According to DFT (PBEsol), gallium-site aluminum (AlGa) in Hf2FeIr2CoGa2 in #115 (with 25% aluminum) has an a of 4.339 Å, a cell parameter along the c axis of 6.127 Å, a mean dopant-site bond length (CN = 8) of 2.639 Å and a relative change in mean atomic volume of -0.006 %. At the OFR2 level, platinum-site arsenic (AsPt) in Cu3Au-type PtNi3 (1 of 8 replaced) shows a density of states within about 0.4 eV of the Fermi energy of 1.382 states/eV per atom, a total spin magnetic moment of the cell of 16.66 μ_B and a max. atomic spin moment m_s of 0.678 μ_B. According to DFT (PBEsol), Pb substituting for Tl in a sheet of CaTlI3 (1 in 6) has a substitution energy E_sub of 1.44 eV. According to HSE12s, a (110) slab of intermetallic BaZnIn4 in #63 (film 13.5 angstroms in thickness) (remark: doubtful: it includes the strain energy of another functional's geometry) has a surface energy σ of 0.52 J/m2. According to DFT (PBEsol), a neutral missing potassium atom (VK) (site 2 of 2) in K2InBiCl6 (potassium indium bismuth chloride) in #146 (periodic cell with 30 atoms) (remark: doubtful: the moment doesn't fit the electron count, so bands are partly filled on this k-mesh) has a total spin magnetic moment of the cell of 0.556 μ_B and a max. atomic spin moment m_s of 0.162 μ_B. At the PET-OMat-S (machine-learned potential) level, a (010) slab of PbSnSSe in #8 (film 12.6 angstroms in thickness) shows a surface energy σ of 0.18 J/m2. At the HISS level, a (100) slab of ScAlGe (scandium aluminum germanide) in #129 (film 3.9 angstroms in thickness) (remark: doubtful: it includes the strain energy of another functional's geometry) shows a surface energy σ of 1.30 J/m2. At the r2SCAN+D4 level, a neutral cadmium-on-zinc antisite defect (CdZn) (site 4 of 4) in ordered Mg0.375Cd0.125Zn0.5S in #156 (periodic cell with 64 atoms) shows a calculated largest energy gap near the Fermi level of 2.291 eV and a calculated energy gap between occupied and unoccupied states of 2.291 eV.